Simulation summary

vdW-DF-cx gives Ca2PdZnP2 [P-6m2] a formation energy per atom of -0.93 eV per atom.

SG4 predicts that BeZnTeS [Pm] has a formation energy per atom of -0.51 eV per atom.

r2SCAN meta-GGA predicts that Ba2CaSe3 [P-3m1] has a formation energy per atom of -2.33 eV per atom.

rev-vdW-DF2 gives Ag1 Rh3 [Cmmm, no. 65] (remark: doubtful: it includes the strain energy of another functional's geometry) a formation energy per atom of 0.26 eV per atom.